La4Y2O6Te3 (I4/mmm) | DFT (r2SCAN) | density ρ 6.28 g/cm3 | energy above the lowest-energy combination of other phases 14 meV per atom | cohesive energy 6.46 eV per atom
trigonal LiLuZnF<sub>6</sub> (P312) | DFT (r2SCAN) | density ρ 5.59 g/cm3 | energy above the lowest-energy combination of other phases 38 meV per atom | cohesive energy 4.90 eV per atom
tetragonal La<sub>4</sub>Th (I4/mmm) | r²SCAN+rVV10 | E<sub>f</sub> 0.01 eV per atom
monoclinic GeSi<sub>2</sub>O<sub>6</sub> (P2<sub>1</sub>) | DFT (r2SCAN) | density ρ 2.87 g/cm3 | cohesive energy 5.95 eV per atom